r2SCAN+rVV10 shifted to the HSE06 gap predicts that C₈H₂Cl₅N (No. 11) has an absorption threshold for vertical transitions at α = 1 μm⁻¹ of 3.73 eV, a calculated blueshift of the absorption onset from the bandgap of 0.26 eV, an absorption threshold for vertical transitions at α = 10 μm⁻¹ of 3.99 eV, a direct optical absorption coefficient α at λ = 589 nm of 0.00 per μm and a η_max of an ideal 0.5 μm thick solar cell (direct transitions only) of 0.7 %.
r2SCAN shifted to the HSE06 gap predicts that LaOHSe (No. 11) has an absorption threshold for vertical transitions at α = 1 μm⁻¹ of 3.63 eV, a calculated blueshift of the absorption onset from the bandgap of 0.33 eV, an absorption threshold for vertical transitions at α = 10 μm⁻¹ of 3.90 eV, a direct optical absorption coefficient α at λ = 589 nm of 0.00 per μm and a η_max of an ideal 0.5 μm thick solar cell (direct transitions only) of 0.7 %.